Computed values

When a V atom (in C6H16O4V; bonded to 4 O, and to O of the surface) of the adsorbed product of the step O-VO(OiPr)2* + H2O → O-V(OH)2(OiPr)2* (earlier: VO(OiPr)3 binds at O-H and loses OiPr as iPrOH) on OH-terminated α-cristobalite SiO₂(101) bearing 4.9 single Si–OH groups per square nanometer (coverage = 0.61/nm2) is calculated with r²SCAN on r²SCAN+rVV10 geometries (remark: the product may have lower forms; less sure, as electrons probably drifted into a level that the hole pulls down), the Bader charge of V (with the core hole, counting its charge) is 1.96 e and the adsorbate's gain of Bader electrons with the core hole (which overstates the charge transfer) is 0.35.